Crystal, System, Method, Remark, Result
amorphous InGaZnO4 (a-InGaZnO4), "Zn atom (bonded to 5 O; 3.88 Å from the defect) at interstitial H (charge -1; as H on metal; nearest metals Zn at 1.6 Å, Zn at 1.8 Å, In at 2.7 Å, In at 2.7 Å and Zn at 3.2 Å)", LAK on r²SCAN geometries, such values missed their lab check; a learned potential made the glass; usually not the lowest form at this charge; includes a lasting rearrangement of the glass, zinc-67 quadrupolar coupling C_Q 22.1 MHz
"hydroxylated α-cristobalite SiO2(101) (4.9 OH/nm², single silanols)", "etch step (*O)3SiCl + Cl2(g) → (*O)2SiCl2 + *OCl (Cl2 breaking the Si-O back bond), 1.63 nm² supercell", RPBE//r²SCAN+rVV10, not checked against measurements, energy of adsorption before reaction (negative = favourable) 0.10 eV; reaction energy ΔEr (product relative to isolated reactants) 2.90 eV; ΔEr for the best of the sites examined (separated reactants to product) 2.85 eV
reaction chain-C6* → CCCCC* + C* on Ni/Si-terminated NiSi(111), chain-C6: a chain of bare carbon atoms, optB88-vdW//rev-vdW-DF2, not checked against measurements; the surface itself rearranges, reaction energy with each species adsorbed separately 0.11 eV
an adlayer of atomic F on W(110), 1.14 nm² cell, r²SCAN+rVV10//rev-vdW-DF2, "may be far too high, as forms that rebuild the surface were set aside", "average formation energy per adsorbate with respect to F2 gas, 22.8 adsorbates/nm² -3.30 eV"
aqueous cleavage of the Si-Cl bond of Si(OSiH3)3-Cl (a cluster model of SiO2 with leftover Cl) by F⁻, "with 3 extra explicit water molecules and 1 M etchant, via an associative route", ωB97M-V/C-PCM//B3LYP-D4, "this method missed its lab check; in ωB97M-V/SMD it lies below a neighboring minimum, so is no barrier from that side", Gibbs free energy of the first transition state (Si-F bond formation) relative to the separated reactants at 25 °C 34.5 kJ mol⁻¹
HfO2 in the tetragonal P42/nmc phase, "on a (001) polar-phase template at -2% epitaxial strain, each phase in its own minimum-energy orientation", RPA@r²SCAN on r²SCAN+rVV10 geometries, the same calculation in r2SCAN+rVV10 missed its lab check, energy referenced to the polar Pca21 film 68.8 meV per formula unit
surface dissociation step NCCN(ad) → 2 CN(ad) on ruthenium(0001), -, rev-vdW-DF2, this method missed its lab check, Ea from the adsorbed reactant 0.45 eV
Si dangling bond (backed by three O) near the interface of nitrided SiO2 on Si0.75Ge0.25(110) strained to Si, "a-SiO2 side of interface 1, d = 6.1 Å", HSE06 hybrid DFT, one site in one model; this method missed its lab check, "trap energy ET − EV for the +1/0 transition, with respect to the Si0.75Ge0.25 valence band 0.09 eV; trap level (+1/0) below EC of Si0.75Ge0.25 0.80 eV; thermodynamic charge-state transition energy (+1/0) measured from the valence band top of amorphous SiO2 3.94 eV; (+1/0) charge transition level below the CBM of amorphous SiO2 3.54 eV"